When TiSn4Ge3O12 (R-3) is calculated with r2SCAN meta-GGA, the density is 4.96 g/cc, the decomposition energy ΔE$_d$ (compound minus competing phases) is 11 meV atom⁻¹ and the crystal binding energy relative to isolated atoms is 5.05 eV per atom.
We ran r2SCAN meta-GGA on YMg2TaO6 (Pc) and found that its static dielectric constant is 25.6.